{"compound": "a shorted capacitor of tetragonal (P42/nmc) ZrO2 (100) between Pt(110) electrodes", "system": "8 cation planes thick, clamped to the polar phase's lattice, pseudocubic indices, fourfold axis in the plane along the polar phase's long axis, fcc Pt strained to fit the film, abrupt single-domain model", "method": "RPBE on r2SCAN+rVV10 geometries", "remark": "not checked against measurements; the electrode is strained by up to 5.3%; an electrode reconstructed", "magnitude of E_⊥ in the film [MV/cm]": 0.2}
{"compound": "wurtzite-phase Ga0.67Sc0.33N(0001) layer between two iridium (111) contacts held at the same potential", "system": "monodomain ferroelectric 8 cation layers thick, fcc Ir strained to be commensurate with it, less abundant cation ordered into zigzag chains, sharp interfaces", "method": "PBEsol on r2SCAN+rVV10 geometries", "remark": "not checked against measurements", "electric field across the film thickness (negative when opposing the polarisation) [MV/cm]": 2.6}